DFT results

the gas-phase dissociation CH2FI⁺ → CH2F + I⁺
functional: ωB97M-V//ωB97X-D3(BJ)
remark: not checked against measurements
dissociation energy D_0: 2.88 eV

unimolecular decomposition of gaseous Rh(O₂CH)⁻ to O₂CH and the atomic anion Rh⁻
functional: ωB97M-V//ωB97X-D3(BJ)
remark: not checked against measurements; a ground state's spin is unsure; an atom's spin-orbit lowering may be too small
dissociation energy D_0: 3.86 eV

dissociation of gas-phase SiHFCl₂⁺ into SiFCl₂⁺ and H
functional: ωB97M-V//ωB97X-D3(BJ)
remark: not checked against measurements
dissociation energy D_0: 0.54 eV

CrS₃⁻(g) → CrS₂⁻(g) + S(g)
functional: ωB97M-V//ωB97X-D3(BJ)
remark: not checked against measurements; unsure, as CCSD(T) disagrees; spin-contaminated
dissociation energy D_0: 3.12 eV

gas-phase dissociation AlMe(NiPr2)⁺ → Al(NiPr2) + CH3⁺
functional: ωB97M-V//ωB97X-D3(BJ)
remark: not checked against measurements
dissociation energy D_0: 5.92 eV

the gas-phase dissociation PF3⁺ → PF2⁺ + F
functional: ωB97M-V//ωB97X-D3(BJ)
remark: not checked against measurements
dissociation energy D_0: 2.98 eV

unimolecular decomposition of the isolated RhCl₂(NH₂) cation to RhCl₂ + NH₂⁺
functional: ωB97M-V//ωB97X-D3(BJ)
remark: not checked against measurements; unsure, as CCSD(T) disagrees
dissociation energy D_0: 3.79 eV

gas-phase dissociation SiH2(OtBu)⁺ → SiH(OtBu)⁺ + H
functional: ωB97M-V//ωB97X-D3(BJ)
remark: not checked against measurements
dissociation energy D_0: 3.70 eV

CClBr⁻(g) → CCl⁻(g) + Br(g)
functional: ωB97M-V//ωB97X-D3(BJ)
remark: not checked against measurements
dissociation energy D_0: 3.11 eV

gas-phase dissociation HfCpCl⁺ → HfCp + Cl⁺
functional: ωB97M-V//ωB97X-D3(BJ)
remark: not checked against measurements
dissociation energy D_0: 11.92 eV

gas-phase dissociation WF5(NHtBu)⁺ → WF4(NHtBu) + F⁺
functional: ωB97M-V//ωB97X-D3(BJ)
remark: not checked against measurements; the ion is at best metastable
dissociation energy D_0: 12.35 eV

gas-phase dissociation Au(CNMe)⁻ (in loosely held pieces) → Au + CNMe⁻ (as loosely held pieces), CNMe: methyl isocyanide
functional: ωB97M-V//ωB97X-D3(BJ)
remark: not checked against measurements
dissociation energy D_0: 2.65 eV

cleavage of free InFCl₂⁺ into InFCl and Cl with the charge retained on the Cl fragment
functional: ωB97M-V//ωB97X-D3(BJ)
remark: not checked against measurements
dissociation energy D_0: 5.29 eV

the gas-phase dissociation RuO2I2⁺ (rearranged) → RuO2I + I⁺
functional: ωB97M-V//ωB97X-D3(BJ)
remark: not checked against measurements; includes a large, rough spin-orbit shift
dissociation energy D_0: 2.44 eV

cleavage of free ZrClI⁺ into ZrCl and I with the charge retained on the I fragment
functional: ωB97M-V//ωB97X-D3(BJ)
remark: not checked against measurements; includes a large, rough spin-orbit shift; a ground state's spin is unsure
dissociation energy D_0: 7.01 eV

the gas-phase dissociation Si(vinyl)F2⁺ → Si(vinyl)F⁺ + F
functional: ωB97M-V//ωB97X-D3(BJ)
remark: not checked against measurements
dissociation energy D_0: 6.30 eV

gas-phase dissociation GeMe4⁺ → GeMe3 + CH3⁺
functional: ωB97M-V//ωB97X-D3(BJ)
remark: not checked against measurements
dissociation energy D_0: 4.19 eV

the gas-phase dissociation nOctSH⁻ (in loosely held pieces) → CH3CH2CH2CH2CH2CH2CH2CH2⁻ + SH, parent molecule: 1-octanethiol
functional: ωB97M-V//ωB97X-D3(BJ)
remark: not checked against measurements; the ion is at best metastable
dissociation energy D_0: 2.64 eV

cleavage of free SiF₂(NH₂)₂⁺ into SiF(NH₂)₂ and F with the charge retained on the F fragment
functional: ωB97M-V//ωB97X-D3(BJ)
remark: not checked against measurements
dissociation energy D_0: 14.80 eV

unimolecular decomposition of the isolated RuH(PF₃)₃ cation to RuH(PF₃)₂ + PF₃⁺
functional: ωB97M-V//ωB97X-D3(BJ)
remark: not checked against measurements
dissociation energy D_0: 5.80 eV

gas-phase dissociation SiF4(thf)⁺ (in loosely held pieces) → SiF4 + THF⁺, thf: tetrahydrofuran
functional: ωB97M-V//ωB97X-D3(BJ)
remark: not checked against measurements
dissociation energy D_0: 0.16 eV

gas-phase dissociation Sr(allyl)2⁺ → Sr(allyl)⁺ + allyl
functional: ωB97M-V//ωB97X-D3(BJ)
remark: not checked against measurements
dissociation energy D_0: 0.86 eV

gas-phase dissociation MoCp(CO)(NO)⁺ → MoCp(CO) + NO⁺
functional: ωB97M-V//ωB97X-D3(BJ)
remark: not checked against measurements; far from the other functionals; the double hybrid and the other functionals disagree; a ground state's spin is unsure
dissociation energy D_0: 5.42 eV

gas-phase dissociation MoCpH(CO)2⁻ → MoCp(CO)2 + H⁻
functional: ωB97M-V//ωB97X-D3(BJ)
remark: not checked against measurements
dissociation energy D_0: 3.73 eV